Simulation summary

Formula; Space group; System; Method; Remark; Result
zircon-type ZrSiO4; -; Y incorporated on the Zr sublattice (YZr); HSE06; -; "nearest-neighbour Y–O distance, charge state +1 2.14 Å; distance of the Y atom from the lattice site, charge +1 0.21 Å; nearest-neighbour Y–O distance, charge state -1 2.23 Å; distance of the Y atom from the lattice site, charge -1 0.00 Å"
low quartz (silicon(IV) oxide); -; Y incorporated on the Si sublattice (YSi); DD-RSH-CAM; -; "nearest-neighbour Y–O distance, charge state +1 2.03 Å; distance of the Y atom from the lattice site, charge +1 1.55 Å; nearest-neighbour Y–O distance, charge state 0 2.01 Å; distance of the Y atom from the lattice site, charge 0 1.21 Å; nearest-neighbour Y–O distance, charge state -1 2.05 Å; distance of the Y atom from the lattice site, charge -1 0.26 Å"
cubic strontium titanium trioxide; -; Y incorporated on the Ti sublattice (YTi); DD-RSH-CAM; -; "nearest-neighbour Y–O distance, charge state +1 2.07 Å; distance of the Y atom from the lattice site, charge +1 0.12 Å; nearest-neighbour Y–O distance, charge state 0 2.14 Å; distance of the Y atom from the lattice site, charge 0 0.07 Å; nearest-neighbour Y–O distance, charge state -1 2.13 Å; distance of the Y atom from the lattice site, charge -1 0.01 Å"
trigonal lithium metaniobate; -; Y incorporated on the Li sublattice (YLi); DD-RSH-CAM; -; "nearest-neighbour Y–O distance, charge state +2 2.17 Å; distance of the Y atom from the lattice site, charge +2 0.28 Å; nearest-neighbour Y–O distance, charge state +1 2.15 Å; distance of the Y atom from the lattice site, charge +1 0.23 Å"
alpha-beryllium monoxide; -; Y incorporated on the Be sublattice (YBe); HSE06; -; "nearest-neighbour Y–O distance, charge state -2 2.09 Å; distance of the Y atom from the lattice site, charge -2 0.43 Å; nearest-neighbour Y–O distance, charge state -3 2.10 Å; distance of the Y atom from the lattice site, charge -3 0.42 Å"
quartz-type germanium(IV) oxide; -; Y incorporated on the Ge sublattice (YGe); HSE06; -; "nearest-neighbour Y–O distance, charge state +3 2.01 Å; distance of the Y atom from the lattice site, charge +3 1.98 Å; nearest-neighbour Y–O distance, charge state +1 2.04 Å; distance of the Y atom from the lattice site, charge +1 1.47 Å; nearest-neighbour Y–O distance, charge state -1 2.09 Å; distance of the Y atom from the lattice site, charge -1 0.25 Å"
anatase (titanium(IV) oxide); -; Y incorporated on the Ti sublattice (YTi); HSE06; this charge state isn't settled; "nearest-neighbour Y–O distance, charge state +3 2.04 Å; distance of the Y atom from the lattice site, charge +3 0.60 Å; nearest-neighbour Y–O distance, charge state +2 2.08 Å; distance of the Y atom from the lattice site, charge +2 0.10 Å; nearest-neighbour Y–O distance, charge state +1 2.11 Å; distance of the Y atom from the lattice site, charge +1 0.12 Å"
alpha-gallium sesquioxide; R-3c; Y incorporated on the Ga sublattice (YGa); HSE06; -; "nearest-neighbour Y–O distance, charge state +2 2.05 Å; distance of the Y atom from the lattice site, charge +2 0.40 Å; nearest-neighbour Y–O distance, charge state 0 2.10 Å; distance of the Y atom from the lattice site, charge 0 0.19 Å"
tetragonal lead(II) titanate; P4mm; Y incorporated on the Pb sublattice (YPb); r2SCAN; -; "nearest-neighbour Y–O distance, charge state 0 2.32 Å; distance of the Y atom from the lattice site, charge 0 0.21 Å"